Computed values

Q: What does DFT-LDA give for Ca1 I1 Se1 Tl1 [R3m, #160] (remark: without LO-TO splitting)?
A: The highest Γ-point phonon frequency is 215 cm-1.

Task: estimate the DFT (PBEsol) result for cesium copper bismuth chloride (CsCu2BiCl6) [R-3, #148] (pressurized to 0.5 GPa) (remark: without LO-TO splitting).
Answer: highest Γ-point phonon frequency 281 cm-1